First-principles data

1. HfNbN₂ (Pmmn, No. 59): GGA-PBEsol formation energy -1.59 eV per atom